First-principles data

Si, (Oᵢ + C_{Si}) complex, charge 0, Cs symmetry, local vibrational mode: the 3rd highest of 5 | RPBE at r²SCAN's lattice | harmonic mode frequency ω (64-site supercell, Brillouin zone sampled at one point) 607 cm⁻¹